## ferroelectric orthorhombic hafnia, zirconium incorporated on the hafnium sublattice adjacent to silicon incorporated on the hafnium sublattice, C1-symmetric defect with net charge -1
PBEsol at r²SCAN's lattice results
mean Si–O distance (defect Si to 3 O neighbours): 1.718 angstrom

## cubic yttria [Ia-3], interstitial oxygen adjacent to silicon incorporated on the yttrium sublattice, C1-symmetric defect with net charge +1
r2SCAN meta-GGA results
mean Si–O distance (defect Si to 3 O neighbours): 1.647 angstrom
O–O bond length at the defect: 1.469 angstrom
net spin magnetic moment: 0 μ_B